Calculated properties

compound, symmetry, case, functional, surface energy per unit area [J m-2]
PrMg2Ni7Al2, R-3m, "(10-14) facet, spin polarisation off", DFT (r2SCAN), 1.57